Simulation summary

vanadium disilicide in P6<sub>2</sub>22, free-standing (10-10) slab, 1.13 nm thick,, 17 atomic layers, symmetric Si termination, as-cut d<sub>12</sub> = 0.64 Å to the subsurface Si layer, T = 300 K, I ∥ [1-210], atomic-sphere projection | r2SCAN (remark: magnetic here, unlike the bulk, perhaps spuriously; functionals differ widely on its moments) | proportion of the total ballistic conductance G<sub>bal</sub> in atomic plane 13 from the top (a plane of silicon) 0.7 % | proportion of the total ballistic conductance G<sub>bal</sub> in atomic plane 14 from the top (a plane of silicon) 0.6 % | proportion of the total ballistic conductance G<sub>bal</sub> in atomic plane 15 from the top (a plane of vanadium) 23.7 % | proportion of the total ballistic conductance G<sub>bal</sub> in atomic plane 16 from the top (a plane of silicon) 0.7 % | proportion of the total ballistic conductance G<sub>bal</sub> in atomic plane 17 from the top (a plane of silicon) 5.8 %
tungsten disilicide in I4/mmm, free-standing (110) slab, 1.14 nm thick,, slab of 5 atomic layers, ordered Cl adlayer (5.6 atoms/nm²) on the top surface, 300 K, transport along [1-1-1], projected onto atomic spheres | r2SCAN | fraction of the ballistic conductance carried by the adsorbed Cl atoms 7.3 % | relative contribution of atomic layer 1 from the top (tungsten and silicon) to the ballistic conductance 31.6 % | relative contribution of atomic layer 2 from the top (tungsten and silicon) to the ballistic conductance 8.8 % | relative contribution of atomic layer 3 from the top (tungsten and silicon) to the ballistic conductance 9.2 % | relative contribution of atomic layer 4 from the top (tungsten and silicon) to the ballistic conductance 11.6 % | relative contribution of atomic layer 5 from the top (tungsten and silicon) to the ballistic conductance 31.5 %
Ta2N in P-3m1, free-standing 0.82 nm diameter [10-10] nanowire, 21 atoms per repeat, as Ta14N7, 300 K, current along the wire, by projection on atomic spheres | r2SCAN (remark: magnetic here, unlike the bulk, perhaps spuriously; another spin state competes) | ballistic conductance fraction at undercoordinated sites 63.0 %
Al<sub>3</sub>Hf in I4/mmm, unsupported Ø 0.79 nm nanowire with [110] axial orientation, made, D022, 16 atoms/period, Al<sub>12</sub>Hf<sub>4</sub>, 300 K, longitudinal current, site-resolved by projection onto spheres around each atom | r2SCAN (remark: magnetic here, unlike the bulk, perhaps spuriously; another spin state competes; very sensitive to the Fermi level) | ballistic conductance fraction at undercoordinated sites 98.0 %